Simulation summary

Task: estimate the MACE-MPA-0 (machine-learned potential) result for LiSbTiSnO6 (R3).
Answer: elastic stiffness constant C$_{44}$ 39.73 GPa, largest normal-mode wavenumber at the simulation cell's Brillouin-zone center 675.9 1/cm, ν$_H$ 0.315, speed of sound (longitudinal, polycrystalline) 5.118 km/s, speed of sound (shear waves, polycrystal) 2.661 km/s and Debye characteristic temperature from elastic data 384.3 K